First-principles data

Within PBE0-D3(BJ)//ωB97X-D3(BJ), the gas-phase ion-pair formation e⁻ + AlMe(NMe2)2 → AlMe(NMe2)⁺ + NMe2⁻ + e⁻ (remark: not checked against measurements) is found to have a thermodynamic threshold energy at 0 K of 9.61 eV.

Within r²SCAN, the polar Pca2₁ phase of ZrO$_{2}$ with 3.12 cat.% Y and 3.12 cat.% Ta (stress-free, one quasi-random Zr30YTaO64 cell, uniform polarization reversal with the polar and spacer layers swapping roles) (remark: not checked against measurements) is found to have an energy of the switched state referenced to the as-built state, dopants staying on the same sites of 0.1 meV per formula unit and a spontaneous polarization P$_{s}$ (half the switched charge along c) of 51.2 μC/cm2.

Within r²SCAN, an O atom (bonded to 2 In and 1 Ga; 3.90 Å from the defect) at an O vacancy holding two H (charge +2; as one H on metal and a hydroxyl; the missing O was bonded to 1 In and 2 Ga; nearest metals In at 1.8 Å, Ga at 1.8 Å, Ga at 2.7 Å, Ga at 2.9 Å and Ga at 3.5 Å) in amorphous In-Ga mixed oxide with a molar In-to-Ga ratio of 3:1 (remark: not checked against measurements; a learned potential made the glass; without the cell's charged background, about 0.2 eV higher per unit of positive charge; with the core hole its sign may differ) is found to have an O 1s binding energy shift without final-state effects, relative to the O average in the defect-free film of -0.14 eV and an initial-state ΔBE(O 1s) vs. the same atom without the defect of 0.09 eV.

the sigma-3 [1$\bar{1}$0] tilt boundary joining the (552) plane of one bcc Ta grain to the (112) plane of the other was studied in LAK + Landauer transport (remark: the same calculation in r2SCAN missed its lab check; may depend on the cell's size), where its resistance–area product (RA) equals 1.33 fΩ m², its 1 − T̄ for electrons incident from the (552) grain (T̄ = mean transmission probability) equals 68.4 %, its 1 − T̄ for electrons incident from the (112) grain (T̄ = mean transmission probability) equals 68.8 % and its area-normalized Landauer conductance equals 0.5142 ×10¹⁵ S/m².

The reaction Al* + 3 F* + H(Me2amd)(g) → Al vacancy + AlF2(Me2amd)(g) + HF(g) (Me2amd = N,N'-dimethylacetamidinate) at a top Al atom (originally bonded to 3 O and 3 F) on fluorinated α-Al2O3(0001), with 15.3 F per nm² (1.37 nm² cell) was studied in HSE06-D3(BJ)//r²SCAN+rVV10 (remark: r2SCAN+rVV10 missed its lab check on which materials etch), where its overall reaction energy, normalised to the number of atoms removed equals 4.12 eV.

Within HSE06 on r²SCAN+rVV10 geometries, an anti-aligned PtSe$_{2}$ bilayer in the AbC AcB registry (under a vertical pressure of 8 GPa, sites lettered from the bottom, anions in capitals) (remark: not checked against measurements) is found to have a V$_{top}$ − V$_{bottom}$ (mean electrostatic potential at each layer's atoms) of 155.9 mV.

Rh$_{6}$Sn$_{5}$B$_{2}$ in P$\bar{6}$2m, #189 (r2SCAN structure) was studied in PBEsol, where its ballistic conductance per unit area across the (0001) plane equals 0.338 ×10¹⁵ S/m², its ballistic conductance per unit area across the (10$\bar{1}$0) plane equals 0.314 ×10¹⁵ S/m², its ballistic conductance per unit area across the (11$\bar{2}$0) plane equals 0.321 ×10¹⁵ S/m² and its ballistic conductance per unit area across the (10$\bar{1}$1) plane equals 0.323 ×10¹⁵ S/m².

Within r²SCAN with semicore states, an O atom (bonded to 4 Zn at 1.94 to 2.17 Å) in amorphous In-Zn mixed oxide with a molar In-to-Zn ratio of 1:3 (defect-free, quenched sample 3) (remark: such values missed their lab check; a learned potential made the glass) is found to have a ¹⁷O quadrupolar coupling constant C_Q of 2.57 MHz.

one Na atom on free-standing monolayer 1T-SnS2 with one S vacancy in the upper face was studied in rev-vdW-DF2 on r²SCAN+rVV10 geometries (remark: not checked against measurements; a trap on the path costs more to leave), where its penetration barrier from above, relative to the landing site equals 1.34 eV and its ΔE‡ for upward passage through the sheet, relative to the landing site on the lower face equals 1.81 eV.

Within r²SCAN with spin–orbit coupling + Boltzmann transport with a constant mean free path, PtPb in P63/mmc (r2SCAN structure) (remark: the same calculation in r2SCAN missed its lab check; the mean Hall coefficient's sign depends on the scattering that is assumed) is found to have a weak-field ordinary Hall coefficient at 295 K with the magnetic field along the a axis of -0.448 ×10⁻¹⁰ m³/C, a low-field ordinary Hall coeff. (295 K, B ∥ c, n-type negative) of -0.688 ×10⁻¹⁰ m³/C and a directional mean of the ordinary Hall coefficient for ω$_{cτ}$ ≪ 1 at 295 K (R$_{H}$ < 0 for electrons) of -0.528 ×10⁻¹⁰ m³/C.

[CrO$_{3}$Cl]⁻(aq) (tetrahedral, singlet) was studied in ωB97M-V/SMD//B3LYP-D4 with no outer waters, where its Wiberg index W_Cr–Cl equals 0.63 and its WBI(Cr–O$_{oxo}$) equals 1.60.

A Zn atom (bonded to 4 O at 1.93 to 2.10 Å) in amorphous 1:2:1 indium-gallium-zinc oxide (defect-free, quenched sample 3) was studied in HSE06 on r²SCAN geometries (remark: such values missed their lab check; a learned potential made the glass), where its ⁶⁷Zn quadrupolar coupling constant C_Q equals 21.6 MHz.

Within HSE06 ΔSCF on r²SCAN geometries, substitutional Zn (ZnSi) in Si (charge -2, atom: Si with 1 Zn at 2.34 Å and 3 Si at 2.34 Å, 2.3 Å from the defect) (remark: such values missed their lab check; one k-point can split like atoms by about 0.3 eV; the frozen core may make Si's shifts 10 to 20% too large) is found to have a Si 2p core-level shift (CLS) referenced to the ideal bulk crystal of -1.32 eV.

Within r²SCAN, an In atom (bonded to 5 O and 1 H; to 5 O without the defect; 1.88 Å from the defect) at interstitial H (charge -1; as H on metal; nearest metals Zn at 1.6 Å, In at 1.9 Å, Zn at 2.9 Å, In at 3.1 Å and Ga at 3.2 Å) in amorphous InGaZnO4 (cooled at 270 K/ps) (remark: not checked against measurements; a learned potential made the glass; usually not the lowest form at this charge; without the cell's charged background, about 0.2 eV higher per unit of positive charge; with the core hole its sign may differ) is found to have an In 1s binding energy shift without final-state effects, relative to the In average in the defect-free film of 0.04 eV and an initial-state ΔBE(In 1s) vs. the same atom without the defect of -0.34 eV.

Within B2GP-PLYP-D3(BJ)//ωB97X-D3(BJ), the process SbS(g) + e⁻ → Sb(g) + S⁺(g) + 2e⁻ (remark: not checked against measurements) is found to have a thermodynamic threshold energy at 0 K of 13.85 eV.

the acid ionization [MoO(O$_{2}$)$_{2}$(H$_{2}$O)$_{2}$](aq) ⇌ H⁺(aq) + [MoO(O$_{2}$)$_{2}$(OH)(H$_{2}$O)]⁻(aq) (ligand, in any protonation state: peroxide) was studied in r²SCAN-D4/SMD//B3LYP-D4 with 12 explicit outer waters (remark: the same calculation in ωB97M-V/SMD missed its lab check; the method's mean absolute error on like measurements is 2.6 log units), where its pKa (25 °C) equals 2.4.

oxygen vacancy in Pt(111)/a-HfO$_{2}$/Pt(111) stack (2.1 Å from the electrode's outer plane at interface 1, at a site bonded to 2 Hf + 1 Pt, 9.9×10¹³ per cm²) was studied in HSE06 (remark: one site in one model; includes a wider rearrangement of the stack; run without spin; only its sign was checked against measurements), where its change in the barrier to electrons at the gate electrode (positive when the effective work function goes up) equals -0.32 eV.

a Si vacancy near the interface of SiO2 on the polar faces of 4H-SiC (model 4) (3.8 Å into the 4H-SiC from interface 2, the C face, (000-1), of 4H-SiC against SiO2, at a site bonded to 4 C) was studied in HISS (remark: one site in one model; a metastable level in HSE06; the defect moves or rebonds away from this site; the same calculation in HSE06 missed its lab check), where its +1/-1 trap level above the valence band edge of 4H-SiC equals 2.13 eV.

Within RPBE//rev-vdW-DF2, the reaction CH3* → CH2* + H* on W(110) is found to have a forward activation barrier from the adsorbed reactant of 0.62 eV.

Within r²SCAN, B trapped at a vacancy in Al in Fm-3m (remark: not checked against measurements) is found to have a log₁₀(N$_{vac}$/N$_{host}$) for a trapped B fraction of 0.5 at T = 100 °C of -3.6, a log₁₀(N$_{vac}$/N$_{host}$) for a trapped B fraction of 0.5 at T = 400 °C of -2.5 and a log₁₀(N$_{vac}$/N$_{host}$) for a trapped B fraction of 0.5 at T = 800 °C of -1.9.

interstitial hydrogen in amorphous indium gallium oxide (In:Ga = 1:5) was studied in r²SCAN + transition-state theory (remark: a learned potential made the glass; the activation energy is too high, to judge by measurements), where its standard deviation among samples of the activation energy of the defect diffusivity D, charge +1, 100 to 400 °C equals 0.18 eV.

Within RPBE + harmonic transition-state theory on rescaled r²SCAN geometries and vibrations, Cl hopping between interstitial positions in ScAl in Pm$\bar{3}$m, #221 (remark: not checked against measurements; most of the impurity would be trapped at vacancies, so a measured diffusivity would be lower) is found to have a log₁₀[D(100 °C)/(m² s⁻¹)] of -21.8, a log₁₀[D(400 °C)/(m² s⁻¹)] of -14.8, a log₁₀[D(800 °C)/(m² s⁻¹)] of -11.6, an effective activation energy of diffusivity, −k$_{B}$ d(ln D)/d(1/T), at 400 °C of 1.15 eV and a log10 of the diffusion pre-exponential factor D$_{0}$ (m²/s) at 400 °C of -6.2.

An Al interstitial ($\mathrm{Al_{i}}$) in β-Si$_{3}$N$_{4}$ in P6$_{3}$/m, #176 (charge +3, no free-carrier scattering, 1e20 defects/cm³, averaged over directions) was studied in r²SCAN + T-matrix and Boltzmann transport (remark: this method missed its lab check on dopants that give free carriers; the defect's scattering is probably a little low; this method makes the pure crystal's conductivity far too high), where its κ$_{L}$ at 200 K equals 170 W m⁻¹ K⁻¹, its κ$_{L}$ at 400 K equals 87.0 W m⁻¹ K⁻¹ and its κ$_{L}$ at 600 K equals 59.1 W m⁻¹ K⁻¹.

Within transition-state theory on optB88-vdW//r²SCAN+rVV10, the reaction BuSH → SBu* + H* (by S-H scission; BuSH = butanethiol) on bare Si-Co-Si-terminated CoSi$_{2}$(111) surface (1.10 nm² cell, gas at 10 Pa) (remark: r2SCAN+rVV10 missed its lab check on sticking probabilities) is found to have an E$_{a}$(from adsorbed state, 250 °C) in the Arrhenius rate law of 0.37 eV, a decadic logarithm of the rate coefficient in s⁻¹ for reaction out of the adsorbed state at 250 °C of 9.8, a log10 of the rate constant of the reverse reaction in s⁻¹ at 250 °C of 1.1 and a log10 of the reactive sticking coefficient at 250 °C of 0.0.